Calculated properties

Rb2NiF6 (rubidium hexafluoronickelate(IV)) [Fm-3m, cubic]; r²SCAN+rVV10; E_form: -2.5 eV per atom